Computed values

Au1 I2 K1 (space group P63/mmc) by PET-MAD-S 1.6 (machine-learned potential) (remark: doubtful: it relaxed to a cell whose proportions differ from the given one's by over 8%; without LO-TO splitting) -> maximum zone-center phonon frequency (no LO-TO splitting) 202 1/cm
Co1 Mn1 (space group Pmma), +1% biaxial strain in the (001) plane, other dimensions held by HSE06 (remark: without LO-TO splitting) -> maximum zone-center phonon frequency (no LO-TO splitting) 305 1/cm
Ir1 Rb1 S2 (space group R3m) by PET-MAD-S 1.6 (machine-learned potential) -> volume per atom 21.2 Å^3/atom
Si4 Ti3 Zr1 (space group Cm), -1% uniaxial strain along [100] by WC -> volume per atom 15.4 Å^3/atom
As2 Hg1 K2 Na2 (space group R-3m) by PBEsol -> elastic constant C13 10.69 GPa, elastic constant C33 44.23 GPa, elastic constant C44 3.35 GPa, polycrystalline longitudinal sound velocity 2.826 km s⁻¹
La1 Li2 Na1 Sb2 (space group P-3m1) by r2SCAN -> direction-averaged hole mass m_h (harmonic mean) 0.332 mₑ
Al1 Mo2 (space group Cmcm) by PBEsol -> polycrystalline longitudinal sound velocity 6.304 km s⁻¹, polycrystalline transverse sound velocity 3.147 km s⁻¹, Debye temperature from elastic constants 425.0 K
As2OSeS (space group P1), -2.4% biaxial strain in the (010) plane by PET-MAD-S 1.6+D3(BJ) (machine-learned potential) -> elastic strain energy 2.984 meV per atom, average in-plane normal stress (+ tensile, − compressive) -0.963 GPa
Ca3 Pt6 Sc1 Y2 (space group C2) by BEEF-vdW -> electronic density of states near the Fermi level (within about 0.4 eV) 0.502 states/eV per atom, formation energy referenced to the Amm2 phases of CaYPt2 and CaScPt2 2.761 meV per atom
La1 S4 Tl2 Y1 (space group P2/m), +2.4% biaxial strain in the (001) plane by r2SCAN (remark: without LO-TO splitting) -> maximum zone-center phonon frequency (no LO-TO splitting) 259 1/cm
Sn1 Ta1 (space group P213) by PBEsol -> VRH Poisson's ratio 0.357, polycrystalline longitudinal sound velocity 4.207 km s⁻¹, polycrystalline transverse sound velocity 1.984 km s⁻¹, Debye temperature from elastic constants 246.7 K
Al2 Pd1 (space group Fm-3m), +4.5% shear strain between [110] and [001] by HSE06 -> electronic density of states near the Fermi level (within about 0.2 eV) 0.327 states/eV per atom, mean magnitude of the group velocity on the Fermi surface 12.32 10⁵ m/s, elastic strain energy 5.241 meV per atom, τ 1.979 GPa
Hf3 La1 (space group P-6m2) by HSE06 -> E_form 0.17 eV/atom
Ba1 Ca2 Fe1 O5 (space group Immm) by PET-OMat-S (machine-learned potential) -> bulk elastic modulus 102 GPa
Sr5MgS6 (space group C2/m), +1.2% uniaxial strain along [010] by HSE06+BSE -> refractive index at 589 nm including excitonic effects 2.372
N2 Ti1 V1 W2 (space group Imm2) by PBEsol -> room-temperature resistivity 25.3 micro-ohm cm